CaMn2F6 [Ccce]
functional: r2SCAN+U
net spin moment: 0.0 μB/atom

CoC4 [P-3m1]
functional: r2SCAN+rVV10
ρ: 3.93 g cm⁻³
formation energy with respect to competing phases: 20 meV/atom
cohesive energy (E_coh): 7.15 eV atom⁻¹

Al2SiO5 (001) surface [C2/c]
functional: DFT (r2SCAN)
specific surface energy: 1.6 J/m^2

Nd2PdPb [Pm]
functional: DFT (r2SCAN)
formation energy per atom: -0.8 eV atom⁻¹